Computed values

[LDA on r²SCAN+rVV10 geometries] free-standing fluorite (Fm-3m) CeO2(100) slab with 6 cation layers, each surface carrying 2 added H2O per 29 Å² (remark: not checked against measurements): energy relative to the bulk cubic (fluorite, Fm-3m) phase and free H2O at 0 K = -85.4 meV per cation